Computed values

crystal, space group, case, method, mean Cu–Te NN distance [Å], mean Cu–S NN distance [Å], mean Al–Te NN distance [Å], mean Al–S NN distance [Å]
CuAl(Te0.104S0.896)2, "I-42d, #122", chemically disordered alloy, r²SCAN+rVV10, 2.54, 2.31, 2.55, 2.27